Calculated properties

| Compound | Symmetry | Theory | Result | experiment |
|---|---|---|---|---|
| germanium dioxide | I-4m2 | GGA-PBE | formation enthalpy -1.5 eV atom⁻¹ | GeO2 (phase not stated): formation enthalpy -580 kJ/mol (298 K) |
| thorium dinitride | I4/mmm | r²SCAN | density 10.91 g cm⁻³; signed distance to the hull of all other phases (positive above) 191 meV atom⁻¹; energy of cohesion 6.42 eV atom⁻¹; DOS at EF 0.29 per eV per atom | - |
| TaBeB | P63/mmc | GGA-PBE | modulus of elasticity in shear 226.5 GPa; Young's modulus 519 GPa | - |
| FrLaS2 | R3m | HSE06 | calculated smallest direct gap 3.71 eV | - |
| CaCr2Se4 | Imma | r²SCAN | splitting between majority- and minority-spin CBMs 0.39 eV | - |
| Fe4BeP | P-3m1 | r²SCAN | average volume per atom 10 Å³ per atom | - |
| K3Ta2Mo2O12 | P4mm | r²SCAN | magnetic moment per atom 0.0 μB per atom | - |
| YInN2 | Pna21 | r²SCAN | calculated energy gap 1.9 eV | - |